Computed values

Q: What does DFT-PBEsol give for Nb2IrCo3 in No. 194?
A: The lowest optical phonon at the zone centre (negative if imaginary) is 39.69 cm⁻¹.